HSE predicts that C₂H₁₂F₆N₂Si (space group Pnnm) has a calculated bandgap energy of 9.29 eV.

HSE predicts that Ba₂NpMoO₆ (space group C2/m) has a calculated bandgap energy of 1.33 eV.

r²SCAN predicts that LaZr₂Ag (space group P4mm) has a calculated bandgap energy of 0.00 eV.

HSE gives CsThS₃ (space group C2/m) a calculated bandgap energy of 2.68 eV.

HSE gives Ba7H12At2 (space group P-6) a calculated bandgap energy of 3.92 eV.

r²SCAN predicts that LaZr (space group Pbcm) has a calculated bandgap energy of 0.00 eV.

HSE gives Li₈CoO₅F (space group P1) a calculated bandgap energy of 3.39 eV.

GW (G₀W₀@r²SCAN) predicts that brannerite-type CdV₂O₆ (space group C2/m) has a calculated bandgap energy of 3.86 eV.

HSE gives FeIrGa (space group P-62m) a calculated bandgap energy of 0.00 eV.

r²SCAN gives K₂CaCeF₈ (space group I-4m2) a calculated bandgap energy of 2.94 eV.

HSE predicts that LiAuS (space group Fddd) has a calculated bandgap energy of 2.22 eV.

HSE gives NaAuThTe₃ (space group Cmcm) a calculated bandgap energy of 1.35 eV.

HSE gives SrCdBiH (space group P4/nmm) a calculated bandgap energy of 0.93 eV.

HSE predicts that CrMoO4 (space group C2/c) has a calculated bandgap energy of 1.97 eV.

r²SCAN+rVV10 predicts that C₁₃H₁₈N₂O₅ (space group P-1) has a calculated bandgap energy of 3.24 eV.

HSE gives K₂H₂P₂O₆·H₂O (space group P2₁/c) a calculated bandgap energy of 6.68 eV.

HSE predicts that BaLaZrN3 (space group P21/m) has a calculated bandgap energy of 1.73 eV.

HSE gives C₆H₁₄N₈O₄S₂ (space group C2/c) a calculated bandgap energy of 4.57 eV.

HSE gives KNa₂CuH₄ (space group I-4) a calculated bandgap energy of 2.56 eV.

HSE gives Ca₂AlVO₆ (space group P2₁/c) a calculated bandgap energy of 2.99 eV.

HSE gives LiBa₂PuO₆ (space group Fm-3m) a calculated bandgap energy of 3.30 eV.

HSE gives Li2ZnCoF6 (space group R3) a calculated bandgap energy of 5.23 eV.

HSE predicts that C₃₀H₂₂Cl₂N₂O₄Pt (space group P-1) has a calculated bandgap energy of 3.25 eV.

HSE predicts that Ba₃Ta₂O₇ (space group Cmmm) has a calculated bandgap energy of 0.00 eV.